Simulation summary

crystal  space group  case  method  remark  E_surf [J/m^2]
Hf2V2CN3  C2/m  (010) surface, 4.6 Å film  DFT-PBEsol  -  2.89
baddeleyite-type hafnium oxide (010)  -  thickness t = 7.7 Å  PET-MAD-S 1.6 (machine-learned potential)  -  2.81
tetragonal InGa2Sb3 (100)  I-4m2  thickness t = 4.4 Å  PET-OMat-S (machine-learned potential)  -  0.34
trigonal B3AlN4 (11-20)  P3m1  thickness t = 6.7 Å  DFT (LDA)  doubtful: it includes the strain energy of another functional's geometry  1.64